A sheet of TiSn2S6 (space group R-3) (2 layers) was studied in HSE06+D3 (remark: doubtful: the cells may differ in a second way, such as a distortion that only some of them made, so their differences needn't come from the stated change), where its electron affinity equals 5.97 eV. Within PBEsol, SrAu2In (space group #194) is found to have a density of states within about 0.4 eV of the Fermi level of 0.461 states/eV per atom. Within HSE06, a Ti5Mo(001) slab (space group #2) (19.8 Å slab) is found to have a density of states within about 0.2 eV of the Fermi level of 0.805 states/eV per atom. Within r2SCAN+D3(BJ)-ATM, germanium substituting for carbon in Sc4C3 (space group #220) (substitution level 1/12) is found to have a substitution energy of 1.26 eV.